Calculated properties

When Al4Sb3As (P-43m) is calculated with MACE-MPA-0 (machine-learned potential), the G_Hill is 26.69 GPa, the isotropic Young's modulus in the Voigt–Reuss–Hill (VRH) scheme is 69.04 GPa, the frequency of the highest optical mode at Γ in the computed cell is 301.6 cm-1, the mixing energy relative to AlAs and AlSb in the F-43m structure is 23.81 meV atom⁻¹, the polycrystalline Poisson's ratio ν (Hill average) is 0.293 and the estimated Vickers hardness (empirical correlation) is 4.031 GPa.
We ran PW91 on a (010)-oriented surface of GaAl2P3 (Imm2) (film 5.8 angstroms in thickness) and found that its ionization potential is 5.62 eV.